Calculated properties

With rVV10, we obtain for oxygen (Cmcm) (under 6 GPa pressure) a lowest optical phonon at the zone centre (negative if imaginary) of 169.6 cm⁻¹.
With GGA-PBEsol, we obtain for Ti₂Pt₃ (C2/m) an energy of formation of -0.92 eV/atom.
Calculations on cristobalite-type aluminium orthophosphate (I-4) (uniaxial strain ∥ [100]: +1.5%) with HSE06 yield a computed band gap of 7.46 eV. In experiments on unstrained AlPO4 (phase not stated), the optical gap is 8.1 eV.
With r2SCANh, we obtain for TiSi₄C₅ (I-4) a computed smallest direct gap of 2.788 eV.
Calculations on Ag₂CdSe₄ (I4₁/a) with optB88-vdW yield a density of states within about 0.4 eV of the Fermi level of 0.383 states/eV per atom.
With r²SCAN, we obtain for Y₂AlSi₂ (Immm) ((001) in-plane biaxial strain of +1%) a lowest optical phonon at the zone centre (negative if imaginary) of 138.6 cm⁻¹.
Calculations on Al₅As₃O₃ (Pmm2) with GGA-PBEsol yield an energy of formation of -1.35 eV/atom.
With HISS, we obtain for CaIrN (P4₂/mmc) (remark: doubtful: it relaxed to a cell whose proportions differ from the given one's by over 8%) a bulk modulus of 134 GPa.